{"formula": "rhombohedral RbScS2", "sg": "R-3m", "case": "T/K = 600", "xc": "r²SCAN", "lattice thermal conductivity [W/(m K)]": 2.2, "isotopically pure lattice thermal conductivity [W/(m K)]": 2.2, "lattice thermal conductivity in 100 nm grains [W/(m K)]": 1.8, "lattice thermal diffusivity [mm²/s]": 1.3, "isochoric heat capacity [MJ/(m³ K)]": 1.67, "heat capacity weighted anharmonic linewidth percent of frequency": 4.5}
{"formula": "monoclinic InB3O6", "sg": "C2", "case": "holes in the valence band", "xc": "r2SCAN+SOC", "Seebeck coefficient at 900 K (doping 1e+18 per cm³) [μV/K]": 792, "Seebeck coefficient at 900 K (doping 1e+19 per cm³) [μV/K]": 594, "Seebeck coefficient at 900 K (doping 1e+20 per cm³) [μV/K]": 397, "Seebeck coefficient at 900 K (doping 1e+21 per cm³) [μV/K]": 207}
{"formula": "monoclinic CoCrS3", "sg": "P21/m", "case": "T/K = 300", "xc": "r²SCAN", "median free path (heat carriers) [nm]": 50, "median speed (heat carriers) [km/s]": 3.1, "median lifetime (heat carriers) [ps]": 14}
{"formula": "tetragonal ordered Cu3Ta0.5Nb0.5S4", "sg": "P-4m2", "xc": "r2SCAN+SOC", "undoped Seebeck coefficient with scattering by density of states (900 K) [μV/K]": 151}
{"formula": "hexagonal BaIn(BO3)F2", "sg": "P63/m", "case": "T/K = 300", "xc": "r²SCAN", "lattice thermal conductivity (a) [W/(m K)]": 1.1, "lattice thermal conductivity (b) [W/(m K)]": 1.1, "lattice thermal conductivity (c) [W/(m K)]": 1.8}
{"formula": "rhombohedral CdIn4P4S", "sg": "R3m", "xc": "r2SCAN and r2SCAN+rVV10", "largest Pockels coefficient [pm/V]": 3.46, "largest n3r [pm/V]": 90.7, "largest n3r over the permittivity along the field [pm/V]": 7.60}
{"formula": "SrAu4Cd2", "sg": "I4/mmm", "xc": "r²SCAN", "resistivity at 300 K (a) [μΩ cm]": 12, "resistivity at 300 K (c) [μΩ cm]": 18}
{"formula": "orthorhombic Rb2PtTe2", "sg": "Immm", "case": "electron transport", "xc": "r2SCAN+SOC", "remark": "The undoped crystal's own electrons and holes change the coefficient by 10 μV/K or more up to 10¹⁸ per cm³ at 900 K, and the second set's often at heavier doping and lower temperature too. Those values hang on the gap, and on giving electrons and holes the same relaxation time. r2SCAN usually makes a gap too narrow. HSE06 gives these bands a gap of 1.57 eV", "highest power factor over relaxation time (300 K) [×10¹⁰ W/(m K² s)]": 21, "highest power factor over relaxation time (600 K) [×10¹⁰ W/(m K² s)]": 43, "highest power factor over relaxation time (900 K) [×10¹⁰ W/(m K² s)]": 63}
{"formula": "triclinic Na6Be8O11", "sg": "P-1", "case": "holes in the valence band", "xc": "HSE06+SOC", "Seebeck coefficient at 300 K (doping 1e+18 per cm³) [μV/K]": 729, "Seebeck coefficient at 300 K (doping 1e+19 per cm³) [μV/K]": 531, "Seebeck coefficient at 300 K (doping 1e+20 per cm³) [μV/K]": 333, "Seebeck coefficient at 300 K (doping 1e+21 per cm³) [μV/K]": 144}
{"formula": "LiNbO3-type FeScO3", "sg": "R3c", "xc": "r2SCAN+U and HSE06", "highest polar longitudinal frequency [cm-1]": 713}
{"formula": "trigonal BaAs2O6", "sg": "P-31m", "xc": "r²SCAN", "rms displacement along one axis at 0 K (Ba) [Å]": 0.038, "rms displacement along one axis at 0 K (As) [Å]": 0.033, "rms displacement along one axis at 0 K (O) [Å]": 0.053}
{"formula": "tetragonal ErB2C2", "sg": "P4/mbm", "xc": "r²SCAN", "mean on site force constant (Er) [N/m]": 150, "mean on site force constant (B) [N/m]": 391, "mean on site force constant (C) [N/m]": 426}
{"formula": "orthorhombic SrCaMgSbAs", "sg": "Cmc21", "xc": "r2SCAN+rVV10", "isochoric specific heat at 298 K [J/(g K)]": 0.340}
{"formula": "hexagonal ErAgGe", "sg": "P-62m", "xc": "HSE06", "undoped Seebeck coefficient (300 K) [μV/K]": -19, "undoped Seebeck coefficient (600 K) [μV/K]": -18, "undoped Seebeck coefficient (900 K) [μV/K]": -12}
{"formula": "monoclinic BaMgB2O5", "sg": "P21/c", "xc": "r²SCAN", "rms displacement along one axis at 0 K (Ba) [Å]": 0.037, "rms displacement along one axis at 0 K (Mg) [Å]": 0.051, "rms displacement along one axis at 0 K (B) [Å]": 0.054, "rms displacement along one axis at 0 K (O) [Å]": 0.060}
{"formula": "triclinic C2H8NNaO6P2", "sg": "P-1", "case": "electron transport", "xc": "HSE06+SOC", "Seebeck coefficient at 900 K (doping 1e+18 per cm³) [μV/K]": -606, "Seebeck coefficient at 900 K (doping 1e+19 per cm³) [μV/K]": -409, "Seebeck coefficient at 900 K (doping 1e+20 per cm³) [μV/K]": -217, "Seebeck coefficient at 900 K (doping 1e+21 per cm³) [μV/K]": -59}